DFT results

r2SCAN+rVV10 run on bare amorphous Al2O3, surface Al atom (bonded to 4 O, and to Cl of the adsorbate; 1.0 Å below the adsorbate-free surface's top heavy atom) beside intact adsorbed BCl3, coverage 0.90 per nm² (remark: one small patch, and a learned potential made the glass; at best metastable, as a reacted form is lower; a bond of the surface opens) finished: minimum Al–O bond length = 1.77 angstrom, longest Al–O bond length = 1.91 angstrom, Al–Cl(ads) bond length = 2.40 angstrom